Simulation summary

Calculations on TlMgBiBr$_6$ in P312 with DFT-PBEsol yield a C$_{13}$ of 12.43 GPa, a C$_{33}$ of 14.55 GPa, a C$_{44}$ of 7.50 GPa, a ν$_{VRH}$ of 0.336, a speed of sound (longitudinal, polycrystalline) of 2.238 km s⁻¹ and a transverse acoustic velocity v$_T$ in polycrystalline form of 1.112 km s⁻¹.
With DFT-PBEsol, we obtain for MoIr$_4$Al$_5$ in P4/mmm an enthalpy of formation of -0.74 eV/atom.